Within PET-MAD-S 1.6 (machine-learned potential), Al3NPSb (P3m1) is found to have an isotropic shear modulus μ (Hill approximation) of 22.85 GPa, an E_VRH of 62.44 GPa, an elastic tensor component C11 of 88.54 GPa, an elastic tensor component C12 of 65.94 GPa, an elastic tensor component C13 of 57.14 GPa and an elastic tensor component C33 of 189.8 GPa.

Within vdW-DF2, Sb2STeSe (P2/m) is found to have an isotropic shear modulus μ (Hill approximation) of 14.62 GPa, an E_VRH of 36.88 GPa, a frequency of the highest optical mode at Γ in the computed cell of 186.0 1/cm, a ΔE_mix vs. R-3m Sb2STe2 and R-3m Sb2SSe2 of 1.799 meV atom⁻¹ and a Poisson's ratio (Hill) of 0.261.

HfNbSnC (P-3m1) was studied in SevenNet-l3i5 (machine-learned potential), where its isotropic shear modulus μ (Hill approximation) equals 48.85 GPa, its E_VRH equals 131.1 GPa, its elastic tensor component C11 equals 205.4 GPa, its elastic tensor component C12 equals 95.24 GPa, its elastic tensor component C13 equals 111.0 GPa and its elastic tensor component C33 equals 200.0 GPa.

Within PET-MAD-S 1.6 (machine-learned potential), Lu2CS (P63/mmc) is found to have an isotropic shear modulus μ (Hill approximation) of 94.18 GPa, an E_VRH of 221.0 GPa, an elastic tensor component C11 of 233.2 GPa, an elastic tensor component C12 of 49.95 GPa, an elastic tensor component C13 of 48.20 GPa and an elastic tensor component C33 of 256.8 GPa.

AlB4N5 (I-4) was studied in PET-OMAD-S (machine-learned potential), where its isotropic shear modulus μ (Hill approximation) equals 253.8 GPa, its E_VRH equals 602.0 GPa, its elastic tensor component C11 equals 613.4 GPa, its elastic tensor component C12 equals 142.1 GPa, its elastic tensor component C13 equals 192.2 GPa and its elastic tensor component C33 equals 595.5 GPa.

ordered AgPbBr0.5Cl2.5 (Cm) was studied in HSEsol, where its isotropic shear modulus μ (Hill approximation) equals 4.06 GPa, its E_VRH equals 11.34 GPa, its frequency of the highest optical mode at Γ in the computed cell equals 223.7 1/cm, its ΔE_mix vs. Pm AgPbBr3 and Pm AgPbCl3 equals -0.280 meV atom⁻¹, its Poisson's ratio (Hill) equals 0.397 and its polycrystalline longitudinal sound velocity equals 2.274 km s⁻¹.

Within DFT (PBEsol), Sn5S2Se2Te (R3m) is found to have an isotropic shear modulus μ (Hill approximation) of 31.57 GPa, an E_VRH of 79.60 GPa, an elastic tensor component C11 of 96.85 GPa, an elastic tensor component C12 of 29.18 GPa, an elastic tensor component C13 of 42.66 GPa and an elastic tensor component C33 of 77.04 GPa.

Within MACE-MPA-0 (machine-learned potential), ordered In2Al0.5Ga0.5N2Sb (P1) is found to have an isotropic shear modulus μ (Hill approximation) of 30.22 GPa, an E_VRH of 81.00 GPa, a Poisson's ratio (Hill) of 0.340, a polycrystalline longitudinal sound velocity of 4.419 km s⁻¹, a polycrystalline transverse sound velocity of 2.175 km s⁻¹ and a Debye temperature from elastic constants of 274.8 K.

Within DFT (PBEsol), 4H-silicon carbide is found to have an isotropic shear modulus μ (Hill approximation) of 186.1 GPa, an E_VRH of 436.6 GPa, an elastic tensor component C11 of 497.7 GPa, an elastic tensor component C12 of 114.3 GPa and an elastic tensor component C13 of 58.27 GPa. Experimentally, it has a Young's modulus of 440 GPa (mixed 4H and 6H, ceramic, 1 wt% C added, 0.22 wt% O in powder, mainly 6H), a C11 of 502 GPa (hexagonal (4H, 6H), single crystal, one value given for both 4H and 6H), a C12 of 95 GPa (hexagonal (4H, 6H), single crystal, one value given for both 4H and 6H) and a C13 of 52 GPa (4H, 300 K). Experimentally, SiC (alpha, P63mc) has a shear modulus of 192 GPa (293 K).

ordered Hf0.5Zr0.5Ni2Cu3 (Immm) was studied in PET-OMat-S (machine-learned potential), where its isotropic shear modulus μ (Hill approximation) equals 62.58 GPa, its E_VRH equals 165.0 GPa, its frequency of the highest optical mode at Γ in the computed cell equals 357.7 1/cm, its ΔE_mix vs. P6/mmm ZrNi2Cu3 and P6/mmm HfNi2Cu3 equals 0.199 meV atom⁻¹, its Poisson's ratio (Hill) equals 0.318 and its polycrystalline longitudinal sound velocity equals 5.052 km s⁻¹.

Within DFT (PBEsol), ordered Ga0.4Al0.6As (Imm2) is found to have an isotropic shear modulus μ (Hill approximation) of 40.80 GPa, an E_VRH of 102.8 GPa, a Poisson's ratio (Hill) of 0.259, a H_V (empirical estimate) of 6.160 GPa and a polycrystalline longitudinal sound velocity of 5.388 km s⁻¹.

Within PET-OMAD-S (machine-learned potential), Ag4I3Cl (Pm-3m) is found to have an isotropic shear modulus μ (Hill approximation) of 11.63 GPa, an E_VRH of 32.21 GPa, a frequency of the highest optical mode at Γ in the computed cell of 121.9 1/cm, a Poisson's ratio (Hill) of 0.385, a polycrystalline longitudinal sound velocity of 2.992 km s⁻¹ and a polycrystalline transverse sound velocity of 1.296 km s⁻¹.

Within PET-MAD-S 1.6 (machine-learned potential), Li2CdCl2Br2 (Cmmm) is found to have an isotropic shear modulus μ (Hill approximation) of 12.05 GPa, an E_VRH of 31.23 GPa, a Poisson's ratio (Hill) of 0.296, a polycrystalline longitudinal sound velocity of 3.330 km s⁻¹, a polycrystalline transverse sound velocity of 1.794 km s⁻¹ and a Debye temperature from elastic constants of 210.8 K.

Li2SrPbBi2 (P-3m1) was studied in DFT (PBEsol), where its isotropic shear modulus μ (Hill approximation) equals 24.08 GPa, its E_VRH equals 58.70 GPa, its elastic tensor component C11 equals 70.92 GPa, its elastic tensor component C12 equals 17.93 GPa, its elastic tensor component C13 equals 24.06 GPa and its elastic tensor component C33 equals 44.40 GPa.

Rh3Al2In (P4/mmm) was studied in PET-OMat-S (machine-learned potential), where its isotropic shear modulus μ (Hill approximation) equals 75.60 GPa, its E_VRH equals 197.3 GPa, its elastic tensor component C11 equals 299.3 GPa, its elastic tensor component C12 equals 85.49 GPa, its elastic tensor component C13 equals 133.9 GPa and its elastic tensor component C33 equals 217.4 GPa.

Within PET-OMAD-S (machine-learned potential), Sc3AgGa2 (P4/mmm) is found to have an isotropic shear modulus μ (Hill approximation) of 31.25 GPa, an E_VRH of 83.19 GPa, an elastic tensor component C11 of 103.4 GPa, an elastic tensor component C12 of 64.35 GPa, an elastic tensor component C13 of 78.05 GPa and an elastic tensor component C33 of 91.07 GPa.

Within DFT (PBEsol), ordered Cd0.4Hg0.4Zn0.2Te (R3m) is found to have an isotropic shear modulus μ (Hill approximation) of 15.06 GPa, an E_VRH of 40.44 GPa, an elastic tensor component C11 of 65.94 GPa, an elastic tensor component C12 of 32.44 GPa, an elastic tensor component C13 of 28.73 GPa and an elastic tensor component C33 of 72.78 GPa.

Within PET-OMAD-S (machine-learned potential), VCuGa2 (P4/mmm) is found to have an isotropic shear modulus μ (Hill approximation) of 73.44 GPa, an E_VRH of 186.7 GPa, an elastic tensor component C11 of 216.7 GPa, an elastic tensor component C12 of 96.66 GPa, an elastic tensor component C13 of 92.42 GPa and an elastic tensor component C33 of 226.0 GPa.

RbYIn2I6 (R3) was studied in PET-MAD-S 1.6 (machine-learned potential), where its isotropic shear modulus μ (Hill approximation) equals 1.89 GPa, its E_VRH equals 5.33 GPa, its elastic tensor component C11 equals 12.92 GPa, its elastic tensor component C12 equals 11.50 GPa, its elastic tensor component C13 equals 7.48 GPa and its elastic tensor component C33 equals 11.10 GPa.

Within PET-OMat-S (machine-learned potential), YGaSe2 (R-3m) is found to have an isotropic shear modulus μ (Hill approximation) of 24.18 GPa, an E_VRH of 59.77 GPa, an elastic tensor component C11 of 72.75 GPa, an elastic tensor component C12 of 19.37 GPa, an elastic tensor component C13 of 24.02 GPa and an elastic tensor component C33 of 59.55 GPa.

Within DFT (PBEsol), Al3NPAs (P3m1) is found to have an isotropic shear modulus μ (Hill approximation) of 38.16 GPa, an E_VRH of 100.9 GPa, an elastic tensor component C11 of 138.5 GPa, an elastic tensor component C12 of 71.82 GPa, an elastic tensor component C13 of 57.67 GPa and an elastic tensor component C33 of 207.3 GPa.

ZrSe2 (C2/m) was studied in r2SCAN meta-GGA, where its isotropic shear modulus μ (Hill approximation) equals 29.83 GPa, its E_VRH equals 73.13 GPa, its Poisson's ratio (Hill) equals 0.226, its polycrystalline longitudinal sound velocity equals 4.000 km s⁻¹ and its polycrystalline transverse sound velocity equals 2.380 km s⁻¹.

Within PET-OMAD-S (machine-learned potential), WSi (P4/nmm) is found to have an isotropic shear modulus μ (Hill approximation) of 140.9 GPa, an E_VRH of 351.8 GPa, an elastic tensor component C11 of 334.1 GPa, an elastic tensor component C12 of 193.7 GPa, an elastic tensor component C13 of 159.3 GPa and an elastic tensor component C33 of 404.7 GPa.

Within MACE-MPA-0 (machine-learned potential), Ag2P2O7 (C2/m) is found to have an isotropic shear modulus μ (Hill approximation) of 22.51 GPa, an E_VRH of 57.69 GPa, a Poisson's ratio (Hill) of 0.281, a polycrystalline longitudinal sound velocity of 4.159 km s⁻¹, a polycrystalline transverse sound velocity of 2.294 km s⁻¹ and a Debye temperature from elastic constants of 317.7 K.